{"formula": "monoclinic HfO2", "sg": "P21/c", "case": "Sc on Hf's site next to interstitial Cu, net spin 1 μB at charge +1 and 0 μB at charge 0", "xc": "DD-r²SCAN", "ΔQ (+1/0) [amu^½ Å]": 5.41, "largest atom displacement on changing charge state, +1/0 [angstrom]": 0.57}
{"formula": "ZnO", "case": "Al dopant on a Zn site complexed with a Na dopant on a Zn site, charge 0, C1 symmetry, local vibrational mode: the 2nd highest of 7, mainly a stretch of O-Al", "xc": "r²SCAN", "fraction of the mode's kinetic energy on an O atom 1.79 Å from the defect's Al (larger fraction of 2 such atoms)": 0.42, "kinetic energy distribution (KED) fraction for the Al atom in the defect": 0.38, "mode kinetic energy fraction on O at 1.79 Å from the defect Al atom (lower value of 2 such neighbors)": 0.12, "angle of the mode eigenvector to the crystallographic c axis at the defect's aluminum atom [deg]": 78}
{"formula": "anatase (TiO2)", "case": "Ni dopant on a Ti site, spin magnetic moments of 2 and 1 μB in charge states +2 and +1, respectively", "xc": "r²SCAN", "remark": "the same atoms are lower as another defect; one charge would lose its carrier to a band; such energies were too low in their lab check", "photon energy of vertical emission on electron capture at charge +2, if radiative [eV]": 1.69}
{"formula": "interstitial O near the interface of amorphous Al2O3 on amorphous InGaZnO4", "case": "6.0 Å into the amorphous InGaZnO4 from interface 2, bonded to 2 O at charge +2, bonded to 1 Ga + 3 In + 1 Zn at charge -2", "xc": "HSE", "remark": "one site in one model; includes a wider rearrangement of the stack; the defect moves or rebonds away from this site; not converged with the cell's size; this method missed its lab check", "Hubbard U of the defect level, U_eff, with q = +1 as the middle charge state [eV]": -0.31, "Hubbard U of the defect level, U_eff, with q = -1 as the middle charge state [eV]": -1.02}
{"formula": "corundum (Al2O3)", "case": "C dopant on an Al site complexed with a F dopant on an O site, charge +3, spin 1/2, about C1 symmetry, nucleus: O with 4 Al at 1.87 to 2.06 Å, 2.43 Å from the atom with the most spin", "xc": "HSE", "oxygen-17 hyperfine interaction tensor eigenvalue closest to zero [MHz]": 4.92, "principal component of A(¹⁷O) with the second-largest magnitude [MHz]": 5.05, "principal component of A(¹⁷O) with the largest absolute value [MHz]": -80.7, "core-polarization contribution to the ¹⁷O isotropic hyperfine coupling constant [MHz]": 23.8}
{"formula": "the reaction RuH(PF3)2* → RuH(PF3)* + PF3* on Al/Ru-terminated RuAl(110)", "xc": "harmonic transition-state theory on optB88-vdW//rev-vdW-DF2", "remark": "the same calculation in rev-vdW-DF2 missed its lab check on barriers", "log10(k1/s⁻¹), forward step, T = 200 °C": 9.4, "log10(k1/s⁻¹), forward step, T = 300 °C": 9.9, "log10(k1/s⁻¹), forward step, T = 400 °C": 10.3}
{"formula": "gas-phase oxidative addition Rh(EtCp)(CO) + CH4 → RhH(EtCp)(CH3)(CO)", "xc": "ωB97X-D3(BJ)", "net atomic charge of Rh in the product from Hirshfeld population analysis [e]": 0.32}
{"formula": "amorphous hydrogenated silicon carbide (a-SiC:H) containing 42 at.% hydrogen (Si40C44H60 model)", "case": "reaction Si-H + CH3OH → Si-OCH3 + H2 of one molecule with one Si-H bond, averaged over 3 representative bonds", "xc": "rev-vdW-DF2 on r²SCAN+rVV10 geometries", "remark": "the same calculation in r2SCAN+rVV10 missed its lab check on reaction energies; the glass is a bond-switching model", "reaction energy (relative to the gas-phase molecule and pristine glass, by-product in the gas phase, negative if exothermic) [eV]": 0.06}
{"formula": "bare Rh(111)", "case": "band of the antisymmetric deformation of CH3 bonded to In (4 modes per cell) at the reacting site after the step InMe3 → InMe2* + Me*, 1.0 nm² cell", "xc": "r²SCAN+rVV10", "remark": "not checked against measurements; the product may have lower forms", "out-of-plane IR intensity per cell [km/mol]": 0.1}
{"formula": "amorphous In-Ga-Zn oxide (In:Ga:Zn = 3:2:1)", "case": "O atom (bonded to 2 In and 1 Ga; 3.37 Å from the defect) at an O vacancy holding two H (charge 0; as two H on metals; the missing O was bonded to 1 In, 1 Ga and 1 Zn; nearest metals Ga at 1.8 Å, Zn at 1.9 Å, In at 2.2 Å, Ga at 3.2 Å and Ga at 3.5 Å)", "xc": "LAK on r²SCAN geometries", "remark": "such values missed their lab check; a learned potential made the glass", "¹⁷O QCC (C_Q) [MHz]": 4.44}
{"formula": "the reaction SiH4* + Cl* → SiH3* + HCl* on Si-terminated TaSi2(10-12) precovered with 9.2 Cl per nm²", "case": "1.53 nm² cell", "xc": "harmonic transition-state theory on r²SCAN+rVV10//rev-vdW-DF2", "remark": "the same calculation in rev-vdW-DF2 missed its lab check on clean surfaces' barriers; the surface itself rearranges; an adsorbed state may be short-lived; the layer rearranges into a higher form than its reference, and a lower one may exist; the layer has a lower arrangement that the search missed; the barrier may be too high, as the path starts above the reactants' lowest state; may include a further rebuilding of the surface; the layer is metastable; only an estimate, as no saddle converged", "log10 k_fwd (s⁻¹ per site, unit coverages) at 200 °C": -27.0, "log10 k_fwd (s⁻¹ per site, unit coverages) at 300 °C": -20.6, "log10 k_fwd (s⁻¹ per site, unit coverages) at 400 °C": -16.0}
{"formula": "β-Si3N4(0001) with 6.0 NH2 and 6.0 NH per nm²", "case": "band of the Si-N stretch of NH2 bonded to Hf and Si (the lower in wavenumber of 2 such; 2 modes per cell) at the reacting site before the step N-HfCl2(NH2)* + NH3 → N-HfCl(NH2)2* + HCl (earlier: HfCl4 binds at N-H and loses Cl as HCl, then NH3 replaces the grafted group's Cl with NH2, releasing HCl), 1.5 nm² cell", "xc": "rev-vdW-DF2", "remark": "not checked against measurements; less sure, as it couples to atoms that were held", "out-of-plane IR intensity per cell [km/mol]": 1.9}
{"formula": "cuprite Cu2O", "case": "vanadium dopant on a Cu site", "xc": "HSE", "remark": "this method missed its lab check", "maximum stable charge state, q_max [e]": 1, "lowest stable charge state [e]": 0.00}
{"formula": "bare W(110) surface", "case": "surface W atom (bonded to 10 W, and to Cl of the adsorbate; level with the adsorbate-free surface's top heavy atom; one of 7 alike) beside reacted WCl6 (split into Cl4W (on W) and 2 × Cl (on W)), 0.88 nm⁻² coverage", "xc": "PBEsol ΔSCF on r²SCAN+rVV10 geometries", "remark": "its lab check passed, but had no case like this; other products may be lower", "W 4f7/2 core-level binding energy relative to EF (calibrated against one experimental peak) [eV]": 31.26, "W 4f7/2 relative binding energy (substrate line set to zero) [eV]": -0.13}
{"formula": "tetragonal ZrO2:Sn (P42/nmc, Sn at 6.25% of cations)", "case": "on a (001) polar-phase template at -2% epitaxial strain, in its own energetically favored orientation, one Zr30Sn2O64 quasirandom configuration", "xc": "LDA", "remark": "the same calculation in r2SCAN+rVV10 missed its lab check", "one third of the trace of the static dielectric tensor at fixed strain": 47.4, "zero-frequency relative permittivity along the film normal at constant strain, with the tetrad axis parallel to the normal": 28.5, "minimum principal value of the static relative permittivity tensor at fixed strain": 27.3, "intermediate principal static dielectric constant at constant strain": 55.3, "largest principal static dielectric constant at fixed strain": 59.5}
{"formula": "near-interface Ge vacancy in GeO2/Ge(001)", "case": "at a depth of 0.1 Å in amorphous GeO2 from interface 2, with 1 Ge and 3 O nearest neighbors", "xc": "TASK", "remark": "one site in one model; one charge is only metastable; includes a wider rearrangement of the stack; not converged with the cell's size; the same calculation in HSE06 missed its lab check", "+2/0 CTL with respect to the VBM of Ge [eV]": -1.12}
{"formula": "Cu", "sg": "Fm-3m", "case": "randomly placed Rh atoms on Cu sites, 12.0 per 100 lattice sites, atoms at rest, averaged over directions", "xc": "PBEsol + Kubo-Greenwood", "ρ_res [uOhm cm]": 42.5, "residual resistivity per unit defect concentration [μΩ cm per % of sites]": 3.5}
{"formula": "pseudomorphic Al0.25Ga0.75N on GaN(0001)", "case": "N atom (bonded to 1 H at 1.00 Å and 3 Ga at 1.96 Å; bonded to the added H; 1.4 Å into the GaN from the interface at the Ga face (0001) of GaN) at interstitial H (charge +1; 2.4 Å into the GaN from the interface at the Ga face (0001) of GaN) in a stack", "xc": "HSE", "remark": "one small model of the interface; the alloy is an ordered stand-in", "nitrogen partial atomic charge (IAO scheme, ground state) [e]": -0.79}
{"formula": "gas-phase ion-pair formation e⁻ + YCl2(NMe2) → YCl(NMe2)⁺ + Cl⁻ + e⁻", "xc": "r²SCAN-D4//ωB97X-D3(BJ)", "remark": "not checked against measurements", "thermodynamic energy threshold E_thr at 0 K [eV]": 7.50}
{"formula": "reaction MoO2Br2* + H* → MoO2Br* + HBr* on Si-terminated Mo5Si3(110)", "xc": "r²SCAN+rVV10//rev-vdW-DF2", "remark": "this method puts whole depositions too far uphill", "reaction energy at infinite separation of the adsorbed species [eV]": 1.42}
{"formula": "ferroelectric TaLiO3", "case": "interstitial Fe atom", "xc": "HSE", "remark": "a lower state may be missing; a charge may not be stable; the carriers may be the host's own; this method missed its lab check", "maximum stable charge state, q_max [e]": 6}
{"formula": "CH2(ads) on NbSi2(10-12) with Si termination and a precoverage of 11.7 Si/nm²", "case": "cell cross-section 1.53 nm^2", "xc": "RPBE//rev-vdW-DF2", "remark": "the same calculation in rev-vdW-DF2 missed its lab check on clean surfaces; the layer has a lower arrangement that the search missed", "formation energy w.r.t. CH4(g) + H2(g) [eV]": 0.41, "adsorption energy difference from the bare surface (positive if weaker) [eV]": -0.50}
{"formula": "AlN", "case": "C dopant on a N site complexed with an Y dopant on an Al site, charge-state-specific ground-state geometry", "xc": "HSE", "remark": "not checked against measurements", "relaxation volume in charge state +3 with the Fermi level at the valence band maximum [Å3]": 18.9, "defect relaxation volume in charge state +3 at EF = E_CBM [Å3]": 39.9, "dE_f/dε_∥ ((001) biaxial strain, tension positive, charge state +3, EF = E_VBM) [meV/%]": -211, "lowest slope of formation energy vs. tensile strain among defect orientations, uniaxial stress along [100], charge +3, Fermi level at the valence band maximum [meV/%]": -114, "maximum strain derivative of the defect formation energy over orientations, uniaxial tension along [100], charge state +3, Fermi level at the VBM [meV/%]": -26}
{"formula": "α-quartz GeO2", "sg": "No. 152", "case": "Hf dopant on a Ge site complexed with a Ge vacancy defect, charge -1, spin 1/2, about C1 symmetry, nucleus: O with 1 O at 1.31 Å and 1 Ge at 1.85 Å, 1.31 Å from the atom with the most spin", "xc": "r²SCAN on HSE06 geometries", "¹⁷O CQ [MHz]": -12.9, "integrated spin magnetization in the atom's Voronoi volume [electrons]": 0.315}